Within r²SCAN with semicore states, the 24 In atoms in a-InGaZnO4 at a low density of 5.24 g/cm³ (quenched sample no. 2, free of defects) (remark: such values missed their lab check, which had only other elements; a learned potential made the glass) is found to have a site-averaged absolute value of C_Q for ¹¹⁵In (all In sites) of 227 MHz, a mean absolute ¹¹⁵In C_Q of the 3 InO4 sites of 338 MHz, a mean absolute ¹¹⁵In C_Q of the 13 InO5 sites of 240 MHz and a mean absolute ¹¹⁵In C_Q of the 7 InO6 sites of 157 MHz.
Within r²SCAN with semicore states, the 36 In atoms in amorphous 3:1:2 indium-gallium-zinc oxide (quenched sample no. 3, free of defects) (remark: such values missed their lab check, which had only other elements; a learned potential made the glass) is found to have a site-averaged absolute value of C_Q for ¹¹⁵In (all In sites) of 211 MHz, a mean absolute ¹¹⁵In C_Q of the 17 InO5 sites of 227 MHz and a mean absolute ¹¹⁵In C_Q of the 18 InO6 sites of 200 MHz.